Calculated properties

[LAK] ordered Zr0.25Ti0.75Si0.75Ge0.25 (Pm, No. 6): density of states N(E) averaged over approximately E_F ± 0.2 eV = 0.262 states/eV per atom
[GGA-PBE] ordered Ti0.75Zr0.25Si (Pmmm, No. 47), +1.6% isotropic strain within the (010) plane: density of states N(E) averaged over approximately E_F ± 0.2 eV = 0.544 states/eV per atom
[GGA-PBEsol] CoNi4Cu5 (P-6m2), at 20 GPa (remark: doubtful): density of states N(E) averaged over approximately E_F ± 0.2 eV = 0.841 states/eV per atom, maximum local spin moment = 1.417 Bohr magnetons
[GGA-PBE] Mo2Ru3Ag3 (Amm2): density of states N(E) averaged over approximately E_F ± 0.2 eV = 0.670 states/eV per atom
[WC] TaNb2VC2 (Cm, No. 8): density of states N(E) averaged over approximately E_F ± 0.2 eV = 0.384 states/eV per atom
[GGA-PBEsol] Heusler VFe2Al, -1.5% uniaxial strain parallel to [001] (remark: doubtful): density of states N(E) averaged over approximately E_F ± 0.2 eV = 0.098 states/eV per atom
[rev-vdW-DF2] WReTe4 (P-6m2, No. 187), 3 GPa: density of states N(E) averaged over approximately E_F ± 0.2 eV = 0.625 states/eV per atom
[GGA-PBE] rock-salt VN (Fm-3m): density of states N(E) averaged over approximately E_F ± 0.2 eV = 0.810 states/eV per atom, ⟨v_F⟩ = 4.391 10⁵ m/s
[GGA-PBE] NiBN2 (P-6m2, No. 187), fixed FeBN2 cell: density of states N(E) averaged over approximately E_F ± 0.2 eV = 0.433 states/eV per atom, maximum local spin moment = 0.000 Bohr magnetons
[RPBE] WMoN (P2/m, No. 10), under +3% shear between [010] and [100]: density of states N(E) averaged over approximately E_F ± 0.2 eV = 0.581 states/eV per atom, E_strained − E_unstrained = 3.423 meV atom⁻¹, shear stress = 2.982 GPa
[GGA-PBE] TiNbCu4 (F-43m, No. 216), +2% isotropic strain within the (001) plane: density of states N(E) averaged over approximately E_F ± 0.2 eV = 1.667 states/eV per atom
[PBE+D3(BJ)] SbVSe4 (P-6m2), +2% biaxial strain in the (0001) plane: density of states N(E) averaged over approximately E_F ± 0.2 eV = 0.492 states/eV per atom, spin polarisation in the vicinity of the Fermi level = -6.51 %, maximum local spin moment = 1.042 Bohr magnetons, E_strained − E_unstrained = 6.476 meV atom⁻¹, average in-plane stress (tensile positive) = 2.100 GPa
[LAK] W4Mo (R-3m): density of states N(E) averaged over approximately E_F ± 0.2 eV = 0.390 states/eV per atom
[r²SCAN] NbSeTe (P-3m1, No. 164): density of states N(E) averaged over approximately E_F ± 0.2 eV = 0.938 states/eV per atom
[GGA-PBEsol] TiMoAlC (P-3m1, No. 164): density of states N(E) averaged over approximately E_F ± 0.2 eV = 0.304 states/eV per atom
[PBE+rVV10L] LaFe3Sn2 (P6/mmm, No. 191): density of states N(E) averaged over approximately E_F ± 0.2 eV = 0.980 states/eV per atom, spin polarisation in the vicinity of the Fermi level = -19.83 %, maximum local spin moment = 2.355 Bohr magnetons
[GGA-PBE] WTiO4 (Cmmm), +3% uniaxial strain along [010]: density of states N(E) averaged over approximately E_F ± 0.2 eV = 0.623 states/eV per atom, E_strained − E_unstrained = 10.88 meV atom⁻¹, tension-positive uniaxial stress = 10.46 GPa
[BLYP] TiPdPt2Si3Ge (Pm, No. 6), -2.25% [001] uniaxial strain, lateral dimensions fixed: density of states N(E) averaged over approximately E_F ± 0.2 eV = 0.501 states/eV per atom
[GGA-PBE] Pt3Pb2TeS (R3m), -0.75% biaxial strain in the (0001) plane: density of states N(E) averaged over approximately E_F ± 0.2 eV = 0.284 states/eV per atom, E_strained − E_unstrained = 0.377 meV atom⁻¹, average in-plane stress (tensile positive) = -0.276 GPa
[vdW-DF-cx] rock salt cobalt monoxide (Fm-3m, No. 225) (remark: not the ground state): density of states N(E) averaged over approximately E_F ± 0.2 eV = 2.045 states/eV per atom, ⟨v_F⟩ = 1.361 10⁵ m/s, spin polarisation in the vicinity of the Fermi level = -68.28 %, elastic constant C11 = 218.7 GPa, elastic constant C12 = 134.2 GPa, elastic constant C44 = -43.72 GPa; vs measured: C11 261.23 GPa (single crystal, 298 K), C12 147 GPa (rock salt, single crystal), C44 83 GPa (rock salt, single crystal)
[r²SCAN] NiAs-type molybdenum mononitride (P63/mmc, No. 194), +3% uniaxial strain parallel to [1-100]: density of states N(E) averaged over approximately E_F ± 0.2 eV = 0.467 states/eV per atom, ⟨v_F⟩ = 6.883 10⁵ m/s
[RPBE] ordered In0.5Ga2.5P2 (R3m, No. 160): density of states N(E) averaged over approximately E_F ± 0.2 eV = 0.068 states/eV per atom
[GGA-PBEsol] famatinite Cu3SbS4, +0.75% isotropic strain within the (001) plane (remark: doubtful): density of states N(E) averaged over approximately E_F ± 0.2 eV = 0.251 states/eV per atom
[RPBE] HfTa3C4 (Pm-3m), at 2.5 GPa (remark: doubtful): density of states N(E) averaged over approximately E_F ± 0.2 eV = 0.287 states/eV per atom
[GGA-PBE] W3Ta4 (R-3m, No. 166): density of states N(E) averaged over approximately E_F ± 0.2 eV = 0.874 states/eV per atom
[GGA-PBE] ZrNbN2 (P4/mmm), -1.5% uniaxial strain along [100]: density of states N(E) averaged over approximately E_F ± 0.2 eV = 0.458 states/eV per atom, E_strained − E_unstrained = 2.691 meV atom⁻¹, tension-positive uniaxial stress = -5.037 GPa
[LDA] TaNbS5 (I4mm, No. 107): density of states N(E) averaged over approximately E_F ± 0.2 eV = 0.442 states/eV per atom
[BLYP] simple cubic arsenic: density of states N(E) averaged over approximately E_F ± 0.2 eV = 0.489 states/eV per atom, ⟨v_F⟩ = 15.18 10⁵ m/s
[GGA-PBE] Ta2NbCN2 (Pm, No. 6): density of states N(E) averaged over approximately E_F ± 0.2 eV = 0.226 states/eV per atom
[GGA-PBEsol] Sb2RuFeO6 (Pmm2) (remark: doubtful): density of states N(E) averaged over approximately E_F ± 0.2 eV = 0.355 states/eV per atom, spin polarisation in the vicinity of the Fermi level = -57.30 %, maximum local spin moment = 3.458 Bohr magnetons
[GGA-PBEsol] Pb2TeS (Fmmm), at 4 GPa: density of states N(E) averaged over approximately E_F ± 0.2 eV = 0.342 states/eV per atom
[vdW-DF] Nb2CSi (Pmmn, No. 59), fixed Hf2CSi cell: density of states N(E) averaged over approximately E_F ± 0.2 eV = 0.566 states/eV per atom